Relaxed structures from a DFT study of Co on Mo's site beside an adatom of H in free-standing monolayer 2H-MoS2

They can include metastable forms and reference structures, such as a clean host or a free molecule. Learned potentials proposed many of the starting structures, and made any amorphous part.

A slab (CoHMo35S72, charge +1, net moment 1 μB), relaxed in HSE06:
109
Lattice="18.902 0 0 -9.451 16.3696 0 0 0 19" pbc="T T F"
S 0.007 1.801 7.347
S 3.173 1.83 7.311
S 6.321 1.825 7.337
S 1.573 4.56 7.332
S 4.733 4.561 7.343
S -3.133 12.716 7.346
S -7.775 15.432 7.28
S -4.658 15.438 7.31
S 9.458 1.823 7.366
S 12.592 1.814 7.401
S 15.72 1.776 7.437
S -1.591 4.537 7.356
S 14.16 4.537 7.383
S 7.88 4.558 7.359
S 11.021 4.551 7.374
S -3.16 7.268 7.365
S -0.003 7.271 7.358
S 3.153 7.28 7.36
S 6.304 7.29 7.368
S 9.444 7.288 7.374
S 12.589 7.279 7.371
S -4.732 9.998 7.363
S -1.573 9.995 7.36
S 1.581 10.003 7.371
S 4.731 10.016 7.39
S 7.871 10.025 7.399
S 11.006 10.017 7.378
S -6.299 12.72 7.354
S 0.014 12.726 7.368
S 3.163 12.738 7.407
S 9.392 12.773 7.425
S -1.55 15.454 7.35
S 1.583 15.458 7.387
S 6.31 12.767 7.458
S 4.734 15.465 7.455
S 7.986 15.566 7.727
Co 0.406 0.095 8.727
Mo -6.232 16.345 8.839
Mo 6.32 0 8.885
Mo 9.447 0.001 8.917
Mo 1.574 2.734 8.858
Mo 4.735 2.731 8.876
Mo 7.875 2.734 8.902
Mo 11.013 2.736 8.93
Mo 17.29 2.738 8.918
Mo -0.001 5.443 8.898
Mo 3.148 5.449 8.895
Mo 6.299 5.461 8.905
Mo 9.445 5.465 8.917
Mo 12.59 5.465 8.924
Mo 15.744 5.453 8.917
Mo -1.579 8.176 8.908
Mo 1.572 8.176 8.91
Mo 4.723 8.181 8.92
Mo 7.873 8.191 8.929
Mo 11.02 8.194 8.923
Mo 14.171 8.184 8.914
Mo -3.15 10.907 8.905
Mo -0.002 10.905 8.915
Mo 3.144 10.906 8.938
Mo 9.451 10.927 8.949
Mo 12.598 10.914 8.913
Mo -4.704 13.639 8.886
Mo -1.571 13.635 8.904
Mo 1.567 13.637 8.937
Mo -7.859 13.654 8.901
Mo 12.571 0.003 8.964
Mo 14.151 2.737 8.957
Mo 6.294 10.909 8.961
Mo 4.707 13.639 8.993
Mo 15.662 0.01 9.079
Mo 7.845 13.63 9.062
S -0.014 1.682 10.32
S -7.868 15.52 10.337
S 3.153 1.804 10.399
S 6.295 1.82 10.437
S 1.571 4.517 10.437
S 4.722 4.536 10.44
S -6.281 12.747 10.444
S -3.148 12.728 10.448
S -4.7 15.458 10.43
S 9.43 1.824 10.465
S 12.564 1.837 10.501
S 15.729 1.88 10.531
S -1.567 4.55 10.462
S 7.867 4.549 10.456
S 11.012 4.56 10.473
S 14.163 4.574 10.481
S -3.153 7.274 10.461
S -0.002 7.26 10.451
S 3.143 7.256 10.456
S 6.295 7.267 10.467
S 9.448 7.277 10.472
S 12.596 7.285 10.469
S -4.724 10.006 10.459
S -1.58 9.994 10.457
S 1.561 9.985 10.469
S 4.708 9.979 10.487
S 7.881 9.993 10.495
S 11.036 10.007 10.478
S -0.017 12.721 10.467
S 3.113 12.709 10.504
S 6.255 12.679 10.548
S 9.489 12.74 10.515
S -1.582 15.457 10.452
S 1.533 15.456 10.489
S 4.619 15.449 10.565
S 7.739 15.415 10.761
H 6.929 14.918 11.72

A slab (CoHMo35S72, net moment 2 μB), relaxed in HSE06:
109
Lattice="18.902 0 0 -9.451 16.3696 0 0 0 19" pbc="T T F"
S 3.175 1.832 7.303
S 6.319 1.819 7.337
S 0.008 1.871 7.298
S -1.587 4.557 7.346
S 1.583 4.589 7.315
S 4.736 4.562 7.337
S -0.001 7.288 7.348
S -6.297 12.716 7.345
S -3.14 12.723 7.347
S -7.826 15.44 7.298
S -4.685 15.445 7.314
S 9.463 1.816 7.366
S 12.606 1.805 7.399
S 15.742 1.764 7.43
S 11.028 4.542 7.372
S 14.172 4.53 7.378
S 7.884 4.551 7.357
S -3.157 7.274 7.359
S 3.156 7.293 7.352
S 6.305 7.286 7.366
S 9.448 7.279 7.372
S 12.596 7.272 7.367
S -4.729 9.998 7.359
S -1.573 10.004 7.356
S 1.581 10.013 7.367
S 4.729 10.016 7.387
S 7.866 10.013 7.398
S 11.009 10.007 7.378
S 0.012 12.731 7.367
S 3.167 12.741 7.408
S 9.399 12.75 7.429
S -1.557 15.455 7.351
S 1.588 15.456 7.387
S 6.313 12.758 7.454
S 4.755 15.456 7.454
S 8.059 15.565 7.763
Co 0.403 0.232 8.691
Mo 1.587 2.763 8.837
Mo -6.264 16.361 8.837
Mo 4.734 2.732 8.87
Mo 7.878 2.728 8.9
Mo 11.023 2.727 8.927
Mo 14.169 2.728 8.949
Mo -1.59 2.753 8.899
Mo -3.151 5.459 8.909
Mo 0.005 5.463 8.885
Mo 3.153 5.464 8.886
Mo 6.302 5.457 8.9
Mo 9.451 5.456 8.914
Mo 12.6 5.456 8.919
Mo -1.577 8.185 8.902
Mo 1.574 8.187 8.903
Mo 4.723 8.182 8.916
Mo 7.874 8.181 8.927
Mo 11.026 8.183 8.919
Mo 14.175 8.183 8.91
Mo -6.299 10.91 8.909
Mo -3.15 10.91 8.902
Mo -0.003 10.911 8.911
Mo 3.144 10.907 8.936
Mo 9.448 10.905 8.949
Mo -7.861 13.615 8.898
Mo -4.717 13.641 8.885
Mo -1.574 13.638 8.903
Mo 1.567 13.638 8.936
Mo -3.142 16.367 8.885
Mo -0.003 16.367 8.916
Mo 6.288 10.9 8.962
Mo 4.714 13.634 8.994
Mo 3.133 16.365 8.962
Mo 7.842 13.587 9.073
Mo 6.237 16.366 9.073
S 0.01 1.737 10.309
S -7.941 15.508 10.308
S 3.144 1.815 10.392
S 6.291 1.818 10.432
S 1.578 4.538 10.425
S 4.72 4.538 10.432
S -1.557 4.559 10.447
S 0 7.271 10.444
S -6.28 12.741 10.447
S -3.154 12.733 10.444
S -4.732 15.466 10.424
S -1.588 15.458 10.45
S 9.436 1.819 10.462
S 12.582 1.83 10.494
S 15.761 1.874 10.515
S 7.869 4.543 10.452
S 11.021 4.551 10.467
S 14.176 4.565 10.473
S -3.147 7.277 10.455
S 3.143 7.264 10.45
S 6.294 7.261 10.462
S 9.453 7.268 10.467
S 12.604 7.276 10.463
S -4.722 10.004 10.455
S -1.581 10 10.453
S 1.56 9.991 10.465
S 4.704 9.975 10.486
S 7.876 9.98 10.494
S 11.042 9.994 10.473
S -0.019 12.724 10.465
S 3.114 12.71 10.502
S 9.504 12.711 10.515
S 1.54 15.455 10.486
S 6.247 12.663 10.562
S 4.64 15.447 10.563
S 7.776 15.402 10.745
H 6.952 14.926 11.702

A slab (CoHMo35S72, charge -1, net moment 1 μB), relaxed in HSE06:
109
Lattice="18.902 0 0 -9.451 16.3696 0 0 0 19" pbc="T T F"
S 3.168 1.827 7.33
S 0.015 1.946 7.292
S 1.592 4.625 7.328
S -4.709 15.444 7.346
S 6.316 1.814 7.364
S 9.468 1.812 7.392
S 12.62 1.8 7.423
S 15.764 1.76 7.448
S 7.887 4.544 7.382
S 11.037 4.535 7.398
S 14.183 4.527 7.402
S -1.583 4.581 7.367
S 4.737 4.563 7.359
S -3.152 7.285 7.383
S 0.001 7.31 7.368
S 3.161 7.309 7.372
S 6.307 7.282 7.39
S 9.455 7.27 7.398
S 12.606 7.266 7.394
S -4.725 10.002 7.386
S -1.572 10.017 7.382
S 1.584 10.026 7.391
S 4.732 10.021 7.408
S 7.864 9.998 7.425
S 11.021 9.994 7.409
S -6.313 12.715 7.374
S -3.149 12.731 7.381
S 0.013 12.739 7.394
S 3.177 12.745 7.434
S 9.401 12.705 7.448
S -7.89 15.452 7.362
S -1.563 15.456 7.381
S 1.596 15.457 7.414
S 6.332 12.754 7.478
S 4.775 15.453 7.477
S 8.118 15.567 7.813
Co 0.392 0.349 8.719
Mo 4.73 2.734 8.892
Mo 7.88 2.722 8.925
Mo -1.574 2.775 8.913
Mo 1.591 2.808 8.853
Mo 9.457 5.447 8.939
Mo 12.611 5.45 8.944
Mo -3.145 5.47 8.932
Mo 0.011 5.49 8.904
Mo 3.159 5.483 8.905
Mo 6.303 5.453 8.923
Mo -4.72 8.186 8.937
Mo -1.573 8.198 8.926
Mo 1.578 8.201 8.925
Mo 4.726 8.189 8.938
Mo 11.034 8.17 8.946
Mo -6.288 10.909 8.94
Mo -3.15 10.914 8.931
Mo 0 10.92 8.937
Mo -4.732 13.645 8.917
Mo -1.575 13.642 8.931
Mo 11.001 13.562 8.935
Mo -6.286 16.355 8.869
Mo -3.153 16.364 8.913
Mo 0 16.366 8.942
Mo 11.032 2.721 8.951
Mo 14.186 2.724 8.97
Mo 7.876 8.169 8.952
Mo 3.149 10.912 8.959
Mo 6.286 10.897 8.985
Mo 9.449 10.88 8.977
Mo 1.574 13.64 8.961
Mo 4.73 13.633 9.017
Mo 3.149 16.361 8.985
Mo 7.889 13.551 9.094
Mo 6.27 16.357 9.088
S 0.031 1.813 10.343
S -8.018 15.528 10.305
S 3.135 1.821 10.409
S 1.585 4.572 10.447
S 6.285 1.817 10.454
S 9.442 1.817 10.486
S 12.599 1.826 10.515
S 15.789 1.87 10.528
S 4.719 4.54 10.452
S 7.871 4.537 10.474
S 11.03 4.544 10.49
S -1.549 4.577 10.465
S 14.19 4.559 10.495
S -3.14 7.285 10.481
S 0.005 7.288 10.468
S 3.147 7.277 10.472
S 6.294 7.256 10.484
S 9.457 7.258 10.492
S 12.614 7.268 10.489
S -4.716 10.005 10.486
S -1.577 10.009 10.48
S 1.564 10.001 10.49
S 4.707 9.978 10.511
S 7.871 9.965 10.518
S 11.053 9.978 10.498
S -6.293 12.738 10.484
S -3.16 12.739 10.47
S -0.015 12.731 10.492
S 3.127 12.715 10.525
S -4.753 15.468 10.455
S -1.592 15.461 10.476
S 1.551 15.457 10.509
S 6.267 12.661 10.583
S 9.507 12.663 10.553
S 4.668 15.446 10.581
S 7.824 15.39 10.749
H 6.996 14.923 11.708

A slab (CoHMo35S72, charge -2), relaxed in HSE06:
109
Lattice="18.902 0 0 -9.451 16.3696 0 0 0 19" pbc="T T F"
S 3.155 1.821 7.322
S -0.018 1.896 7.312
S 1.574 4.607 7.322
S -7.817 15.404 7.312
S -4.675 15.429 7.323
S 6.311 1.81 7.353
S 9.458 1.812 7.383
S 12.596 1.801 7.417
S 15.718 1.779 7.434
S 7.876 4.547 7.374
S 11.025 4.541 7.391
S 14.171 4.541 7.398
S -1.598 4.577 7.353
S 4.724 4.56 7.353
S -3.153 7.286 7.375
S -0.001 7.3 7.366
S 3.153 7.302 7.368
S 6.298 7.284 7.383
S 9.446 7.277 7.391
S 12.599 7.273 7.386
S -4.717 9.996 7.376
S -1.565 10.01 7.374
S 1.586 10.022 7.386
S 4.729 10.024 7.404
S 7.858 10.008 7.417
S 11.018 10.001 7.399
S -6.286 12.697 7.354
S -3.13 12.718 7.367
S 0.021 12.733 7.386
S 3.181 12.749 7.43
S 9.4 12.721 7.435
S -1.551 15.449 7.369
S 1.595 15.453 7.404
S 6.332 12.77 7.47
S 4.775 15.468 7.47
S 8.148 15.617 7.833
Co 0.507 0.292 8.695
Mo 1.57 2.794 8.845
Mo -6.247 16.332 8.846
Mo 4.721 2.726 8.88
Mo 7.869 2.722 8.915
Mo 11.015 2.725 8.943
Mo 17.248 2.782 8.909
Mo -3.146 5.479 8.926
Mo 0 5.475 8.899
Mo 3.144 5.474 8.899
Mo 6.292 5.454 8.914
Mo 9.445 5.453 8.93
Mo 12.597 5.46 8.936
Mo -4.721 8.187 8.928
Mo -1.575 8.195 8.921
Mo 1.575 8.197 8.921
Mo 4.72 8.188 8.933
Mo 7.868 8.176 8.943
Mo 11.027 8.178 8.936
Mo -6.278 10.905 8.927
Mo -3.141 10.908 8.921
Mo 0.004 10.915 8.931
Mo 11.034 13.545 8.91
Mo -4.71 13.632 8.9
Mo -1.565 13.635 8.921
Mo -3.139 16.354 8.9
Mo 0.001 16.362 8.933
Mo 14.156 2.733 8.963
Mo 3.149 10.914 8.954
Mo 6.284 10.908 8.977
Mo 9.446 10.892 8.964
Mo 1.575 13.639 8.954
Mo 4.733 13.645 9.009
Mo 3.138 16.357 8.977
Mo 15.703 0.04 9.078
Mo 7.886 13.578 9.079
S -0.01 1.738 10.292
S -7.951 15.491 10.293
S 3.125 1.804 10.389
S 6.278 1.811 10.441
S 1.568 4.548 10.441
S 4.707 4.531 10.441
S -4.729 15.453 10.442
S 9.43 1.816 10.476
S 12.575 1.826 10.506
S 15.741 1.893 10.529
S 7.86 4.538 10.464
S 11.018 4.55 10.481
S -1.564 4.571 10.468
S 14.175 4.574 10.484
S -3.143 7.288 10.476
S 0.001 7.278 10.46
S 3.141 7.27 10.466
S 6.288 7.258 10.476
S 9.449 7.266 10.481
S 12.605 7.277 10.48
S -4.711 10.003 10.476
S -1.573 10.005 10.474
S 1.566 9.998 10.484
S 4.707 9.983 10.503
S 7.869 9.976 10.506
S 11.049 9.988 10.485
S -6.274 12.728 10.469
S -3.148 12.731 10.46
S -0.009 12.727 10.485
S 3.132 12.721 10.517
S 9.51 12.685 10.53
S -1.585 15.454 10.467
S 1.549 15.454 10.503
S 6.274 12.681 10.573
S 4.669 15.462 10.573
S 7.833 15.435 10.719
H 7.015 14.964 11.688

A slab (CoHMo35S72, charge +2), relaxed in rev-vdW-DF2:
109
Lattice="19.0201 0 0 -9.5101 16.4719 0 0 0 19" pbc="T T F"
S 0.02 1.826 7.299
S 3.202 1.848 7.275
S 6.363 1.839 7.303
S 9.525 1.834 7.329
S -1.589 4.549 7.328
S 1.594 4.595 7.291
S 4.774 4.59 7.303
S 7.939 4.583 7.321
S 11.101 4.573 7.337
S 14.262 4.554 7.344
S -3.178 7.308 7.328
S -0.003 7.32 7.314
S 3.179 7.328 7.317
S 6.352 7.331 7.328
S 9.512 7.326 7.337
S 12.674 7.317 7.334
S -4.77 10.065 7.327
S -1.589 10.063 7.322
S 1.592 10.07 7.33
S 4.766 10.077 7.348
S 11.075 10.073 7.343
S -6.365 12.82 7.328
S -3.172 12.809 7.313
S 0.007 12.815 7.33
S -7.918 15.576 7.299
S -4.733 15.554 7.291
S -1.573 15.56 7.317
S 1.6 15.56 7.348
S 12.692 1.827 7.362
S 15.847 1.766 7.397
S 7.928 10.077 7.361
S 3.185 12.82 7.364
S 6.356 12.836 7.418
S 9.453 12.84 7.397
S 4.785 15.558 7.418
S 8.018 15.61 7.628
Co 0.224 0.129 8.715
Mo 3.188 0.01 8.842
Mo 1.603 2.755 8.842
Mo 6.341 0.01 8.874
Mo 9.508 0.006 8.9
Mo 12.67 0.006 8.943
Mo -1.57 2.724 8.908
Mo 7.932 2.75 8.888
Mo 11.096 2.749 8.914
Mo 14.27 2.743 8.94
Mo 4.77 2.753 8.865
Mo 0.007 5.482 8.877
Mo 3.18 5.486 8.874
Mo 6.348 5.494 8.888
Mo 9.515 5.493 8.902
Mo 12.681 5.489 8.908
Mo 15.848 5.474 8.899
Mo -1.588 8.228 8.888
Mo 1.585 8.229 8.887
Mo 4.759 8.231 8.9
Mo 7.929 8.234 8.913
Mo 11.095 8.237 8.908
Mo 14.26 8.233 8.897
Mo -3.178 10.982 8.888
Mo -0.004 10.978 8.893
Mo 3.168 10.976 8.916
Mo 6.341 10.969 8.942
Mo 9.511 10.986 8.94
Mo 12.665 10.986 8.899
Mo -7.935 13.749 8.908
Mo -4.758 13.736 8.877
Mo -1.591 13.729 8.887
Mo 1.58 13.727 8.916
Mo 4.745 13.72 8.971
Mo 7.9 13.702 9.054
Mo 6.307 16.462 9.054
S 0.026 1.72 10.341
S -8.007 15.634 10.34
S 3.179 1.835 10.422
S 6.34 1.836 10.447
S 1.593 4.56 10.438
S 4.76 4.572 10.447
S -4.764 15.57 10.438
S 9.5 1.835 10.471
S 12.665 1.846 10.503
S 15.857 1.861 10.538
S -1.564 4.57 10.457
S 7.925 4.575 10.463
S 11.092 4.582 10.478
S 14.266 4.59 10.488
S -3.168 7.316 10.462
S 0 7.31 10.453
S 3.167 7.306 10.455
S 6.339 7.309 10.471
S 9.514 7.315 10.478
S 12.683 7.322 10.474
S 4.739 10.039 10.488
S 7.932 10.044 10.503
S -4.758 10.07 10.462
S -1.593 10.061 10.456
S 1.572 10.051 10.466
S 11.108 10.059 10.488
S 6.292 12.747 10.549
S -6.334 12.832 10.457
S -3.179 12.816 10.452
S -0.019 12.807 10.466
S 3.136 12.791 10.504
S 9.541 12.801 10.538
S 4.676 15.546 10.55
S -1.599 15.561 10.455
S 1.554 15.556 10.488
S 7.797 15.482 10.799
H 6.925 14.979 11.725

A slab (CoHMo35S72, charge +1, net moment 1 μB), relaxed in rev-vdW-DF2:
109
Lattice="19.0201 0 0 -9.5101 16.4719 0 0 0 19" pbc="T T F"
S 0.002 1.784 7.343
S 3.195 1.843 7.294
S 6.362 1.838 7.319
S 9.52 1.836 7.347
S -1.596 4.548 7.344
S 1.582 4.576 7.316
S 4.765 4.589 7.324
S 7.932 4.588 7.34
S -3.176 7.309 7.348
S -0.002 7.311 7.34
S 3.175 7.323 7.34
S 6.347 7.337 7.348
S -4.761 10.063 7.344
S -1.581 10.057 7.342
S -6.342 12.808 7.338
S -3.154 12.799 7.328
S 0.015 12.808 7.348
S -7.84 15.54 7.274
S -4.696 15.541 7.295
S -1.561 15.554 7.332
S 12.675 1.829 7.38
S 15.818 1.789 7.414
S 11.093 4.581 7.356
S 14.253 4.565 7.365
S 9.507 7.335 7.354
S 12.671 7.326 7.352
S 1.595 10.066 7.351
S 4.766 10.082 7.369
S 7.926 10.09 7.378
S 11.077 10.083 7.359
S 3.188 12.822 7.385
S 6.359 12.855 7.436
S 9.456 12.857 7.404
S 1.598 15.558 7.366
S 4.775 15.567 7.431
S 8.05 15.668 7.687
Co 0.368 0.072 8.729
Mo -6.283 16.457 8.846
Mo 6.357 0.004 8.888
Mo 9.509 0.004 8.917
Mo 1.589 2.737 8.865
Mo 4.768 2.748 8.879
Mo 17.397 2.736 8.929
Mo 7.927 2.752 8.904
Mo 11.085 2.754 8.931
Mo 0.001 5.471 8.901
Mo 3.17 5.478 8.896
Mo 6.342 5.497 8.906
Mo 9.508 5.5 8.919
Mo 12.672 5.5 8.926
Mo 15.847 5.481 8.92
Mo -1.586 8.226 8.909
Mo 1.585 8.226 8.909
Mo 4.756 8.234 8.92
Mo 7.925 8.244 8.93
Mo 11.091 8.248 8.924
Mo 14.262 8.236 8.916
Mo -3.169 10.978 8.906
Mo 0.001 10.974 8.914
Mo 3.169 10.978 8.936
Mo 12.676 10.986 8.914
Mo -4.736 13.729 8.888
Mo -1.58 13.724 8.904
Mo 1.581 13.726 8.935
Mo -7.912 13.753 8.907
Mo 12.659 0.005 8.961
Mo 14.243 2.754 8.959
Mo 6.341 10.982 8.959
Mo 9.513 11.001 8.95
Mo 4.744 13.731 8.989
Mo 15.779 0.021 9.073
Mo 7.906 13.732 9.058
S -0.003 1.672 10.342
S 3.178 1.819 10.429
S -7.935 15.619 10.36
S 6.339 1.833 10.461
S 9.493 1.836 10.487
S 12.647 1.848 10.522
S 1.583 4.539 10.459
S -1.572 4.568 10.486
S 4.755 4.566 10.463
S 7.919 4.579 10.478
S 11.084 4.589 10.494
S 14.254 4.601 10.504
S -3.169 7.318 10.483
S 0 7.303 10.472
S 3.165 7.301 10.475
S 6.337 7.315 10.487
S 9.51 7.325 10.493
S 12.678 7.332 10.491
S 1.575 10.049 10.487
S 4.743 10.046 10.505
S -4.753 10.071 10.48
S -1.588 10.057 10.477
S 7.934 10.06 10.515
S 11.106 10.072 10.5
S -6.322 12.831 10.465
S -3.167 12.81 10.469
S -0.013 12.803 10.486
S 3.14 12.794 10.522
S 9.548 12.826 10.538
S -4.735 15.559 10.453
S -1.59 15.556 10.472
S 1.55 15.555 10.507
S 15.826 1.886 10.559
S 6.304 12.769 10.561
S 4.664 15.553 10.578
S 7.806 15.527 10.784
H 6.957 15.014 11.726

A slab (CoHMo35S72), relaxed in r2SCAN+rVV10:
109
Lattice="19.0338 0 0 -9.5169 16.4837 0 0 0 19" pbc="T T F"
S 3.196 1.844 7.295
S 6.364 1.833 7.327
S 0.014 1.876 7.296
S -1.596 4.583 7.338
S 1.594 4.621 7.305
S 4.77 4.594 7.327
S 7.94 4.584 7.347
S -3.177 7.324 7.35
S -0.001 7.339 7.338
S 3.179 7.344 7.341
S -1.583 10.075 7.347
S -6.346 12.81 7.339
S -3.162 12.813 7.339
S -7.885 15.556 7.297
S -4.718 15.553 7.305
S -1.567 15.564 7.342
S 9.53 1.83 7.355
S 12.695 1.82 7.386
S 15.854 1.78 7.415
S 11.107 4.575 7.362
S 14.272 4.562 7.368
S 6.351 7.338 7.355
S 9.516 7.331 7.362
S 12.686 7.324 7.358
S -4.762 10.07 7.35
S 1.594 10.084 7.356
S 4.765 10.089 7.375
S 7.924 10.084 7.387
S 11.088 10.079 7.369
S 0.014 12.822 7.356
S 3.192 12.832 7.396
S 9.469 12.839 7.416
S 6.364 12.852 7.444
S 1.603 15.566 7.375
S 4.795 15.568 7.443
S 8.125 15.68 7.754
Co 0.413 0.239 8.699
Mo 1.593 2.787 8.838
Mo -6.307 16.469 8.839
Mo 6.353 -0.001 8.884
Mo 9.517 -0.001 8.913
Mo 7.934 2.748 8.898
Mo 11.101 2.748 8.924
Mo 14.269 2.747 8.946
Mo 4.767 2.752 8.869
Mo 17.428 2.767 8.901
Mo -3.171 5.496 8.908
Mo 0.006 5.501 8.884
Mo 3.176 5.502 8.883
Mo 6.347 5.496 8.898
Mo 9.518 5.495 8.912
Mo 12.69 5.495 8.917
Mo -4.758 8.242 8.909
Mo -1.587 8.243 8.9
Mo 1.586 8.245 8.901
Mo 4.758 8.242 8.913
Mo 7.93 8.24 8.925
Mo 11.104 8.241 8.918
Mo -6.343 10.989 8.909
Mo -3.171 10.987 8.901
Mo -0.001 10.988 8.909
Mo 3.169 10.986 8.932
Mo 9.514 10.983 8.948
Mo -4.75 13.738 8.885
Mo -1.583 13.735 8.901
Mo 1.582 13.735 8.932
Mo 11.11 13.709 8.902
Mo 6.337 10.979 8.958
Mo 4.751 13.732 8.988
Mo 3.16 16.481 8.957
Mo 15.814 0.003 9.065
Mo 7.91 13.693 9.067
S 0.016 1.748 10.315
S -7.995 15.624 10.316
S 3.167 1.828 10.398
S 6.336 1.832 10.439
S 1.589 4.573 10.433
S 4.754 4.571 10.439
S -4.762 15.573 10.433
S 9.504 1.833 10.467
S 12.672 1.844 10.499
S 15.87 1.883 10.523
S -1.566 4.588 10.454
S 7.926 4.576 10.458
S 11.1 4.584 10.473
S 14.277 4.596 10.479
S -3.168 7.328 10.462
S 0.001 7.323 10.45
S 3.167 7.316 10.455
S 6.339 7.314 10.468
S 9.52 7.32 10.473
S 12.693 7.328 10.47
S 4.741 10.048 10.49
S -4.754 10.076 10.463
S -1.59 10.071 10.459
S 1.574 10.062 10.47
S 7.932 10.051 10.5
S 11.119 10.065 10.48
S -6.326 12.833 10.456
S -3.174 12.823 10.451
S -0.015 12.815 10.47
S 3.141 12.802 10.507
S 9.565 12.801 10.525
S -1.597 15.568 10.455
S 1.556 15.565 10.49
S 6.3 12.759 10.561
S 4.683 15.56 10.561
S 7.844 15.518 10.759
H 7.007 15.036 11.705

A slab (CoHMo35S72, net moment 2 μB), relaxed in rev-vdW-DF2:
109
Lattice="19.0201 0 0 -9.5101 16.4719 0 0 0 19" pbc="T T F"
S 3.189 1.841 7.295
S 6.358 1.831 7.325
S 0.009 1.866 7.304
S -1.595 4.575 7.338
S 1.59 4.616 7.304
S 4.765 4.59 7.325
S 7.934 4.58 7.344
S -3.174 7.319 7.35
S -0.002 7.332 7.338
S 3.176 7.338 7.34
S -4.759 10.064 7.35
S -1.582 10.068 7.346
S -6.345 12.804 7.338
S -3.161 12.804 7.338
S -7.89 15.547 7.304
S -4.718 15.541 7.304
S -1.567 15.554 7.34
S 9.523 1.83 7.352
S 12.686 1.821 7.384
S 15.836 1.781 7.41
S 11.1 4.573 7.36
S 14.263 4.562 7.367
S 6.346 7.332 7.352
S 9.51 7.326 7.36
S 12.678 7.319 7.357
S 1.593 10.077 7.354
S 4.763 10.082 7.371
S 7.92 10.076 7.383
S 11.083 10.071 7.367
S 0.014 12.813 7.354
S 3.191 12.824 7.391
S 6.362 12.843 7.433
S 9.46 12.823 7.409
S 1.603 15.556 7.371
S 4.793 15.56 7.433
S 8.099 15.657 7.704
Co 0.365 0.211 8.715
Mo 6.346 -0.001 8.894
Mo 9.51 0 8.922
Mo 4.763 2.75 8.878
Mo 7.927 2.746 8.908
Mo 11.093 2.746 8.934
Mo 1.59 2.783 8.851
Mo 17.41 2.759 8.915
Mo -3.167 5.491 8.921
Mo 0.005 5.495 8.896
Mo 3.172 5.497 8.894
Mo 6.341 5.492 8.907
Mo 9.511 5.491 8.922
Mo 12.681 5.492 8.928
Mo -4.754 8.236 8.92
Mo -1.585 8.237 8.912
Mo 1.585 8.239 8.911
Mo 4.755 8.236 8.922
Mo 7.925 8.234 8.933
Mo 11.097 8.235 8.928
Mo -6.338 10.983 8.921
Mo -3.169 10.98 8.912
Mo 0 10.981 8.919
Mo 3.168 10.979 8.94
Mo -4.749 13.729 8.896
Mo -1.582 13.726 8.911
Mo 1.583 13.726 8.94
Mo 11.094 13.698 8.915
Mo -6.304 16.458 8.851
Mo 14.259 2.748 8.957
Mo 6.333 10.975 8.963
Mo 9.509 10.975 8.956
Mo 4.753 13.725 8.992
Mo 3.161 16.469 8.963
Mo 15.806 0.011 9.065
Mo 7.913 13.683 9.064
S 0.018 1.735 10.342
S -7.999 15.62 10.342
S 3.163 1.827 10.42
S 6.33 1.831 10.461
S 9.497 1.832 10.489
S 12.663 1.841 10.519
S 15.852 1.879 10.546
S -1.565 4.582 10.481
S 1.586 4.568 10.458
S 4.751 4.567 10.461
S 7.919 4.572 10.479
S 11.091 4.58 10.495
S 14.266 4.594 10.503
S -3.165 7.323 10.486
S 0.002 7.317 10.473
S 3.165 7.311 10.477
S 6.335 7.309 10.489
S 9.512 7.315 10.495
S 12.684 7.323 10.493
S 4.74 10.044 10.509
S 7.926 10.046 10.519
S -4.75 10.07 10.486
S -1.587 10.065 10.482
S 1.575 10.057 10.491
S 11.112 10.058 10.502
S -6.325 12.826 10.48
S -3.172 12.815 10.473
S -0.013 12.807 10.491
S 3.144 12.796 10.524
S 9.554 12.789 10.547
S -4.761 15.562 10.458
S -1.596 15.557 10.477
S 1.558 15.555 10.51
S 6.303 12.757 10.575
S 4.689 15.552 10.575
S 7.852 15.514 10.759
H 6.996 15.021 11.705
